Simulation summary

r²SCAN+rVV10 with HSE06 band edges run on InP(110)/BaPdS₂(110) heterointerface finished: valence band lineup (InP measured from BaPdS₂) = 0.178 eV, conduction band lineup (InP measured from BaPdS₂) = 0.358 eV
r²SCAN+rVV10 with HSE06 band edges run on KCl(110)/AgAlTe₂(110) heterointerface, coincidence cell 2 finished: valence band lineup (KCl measured from AgAlTe₂) = -3.61 eV, conduction band lineup (KCl measured from AgAlTe₂) = 1.02 eV